First-principles data

- glassy InGaZnO4, reaction Ga-O + H2O → Ga-OH + H-O of one molecule with one Ga-O bond, first-order saddle point, one 1.84 Å bond chosen as representative, attacked Ga (4 O), leaving O (2 Ga, 1 Zn, at 118° and 122° to the bond): r²SCAN+rVV10 (remark: a learned potential made the glass; other bonds change too; the attacked bond doesn't fully break) net atomic charge on the attacked Ga (Bader) 1.85 e, net atomic charge of the leaving O from Bader analysis -1.30 e, net Bader charge on the reacting molecule's O -1.27 e, q_Bader(transferred H) 0.62 e